DFT results

reactant complex of the gas-phase protolysis Nb(N(CH3)2)5 + CH3CH(CH3)OH → Nb(CH3CH(CH3)O)(N(CH3)2)4 + HN(CH3)2, singlet by ωB97X-D3(BJ) => scissile Nb–N bond distance 2.06 angstrom, Mayer bond order for the niobium–nitrogen bond that undergoes cleavage in the reaction 0.80, scissile H–O bond distance 0.96 angstrom, Mayer bond order for the hydrogen–oxygen bond that undergoes cleavage in the reaction 0.93, r_Nb–O (bond formed during the reaction) 2.50 angstrom, Mayer bond order for the niobium–oxygen bond established in the course of the reaction 0.21
the product complex of the gas-phase ligand exchange Nb((CH3)3CN)(N(CH3)2)3 + BCl3 → Nb((CH3)3CN)(N(CH3)2)2Cl + BCl2N(CH3)2, singlet by ωB97X-D3(BJ) => scissile Nb–N bond distance 2.29 angstrom, Mayer bond order for the niobium–nitrogen bond that undergoes cleavage in the reaction 0.41, scissile B–Cl bond distance 4.51 angstrom, Mayer bond order for the boron–chlorine bond that undergoes cleavage in the reaction 0.00, r_Nb–Cl (bond formed during the reaction) 2.38 angstrom, Mayer bond order for the niobium–chlorine bond established in the course of the reaction 0.98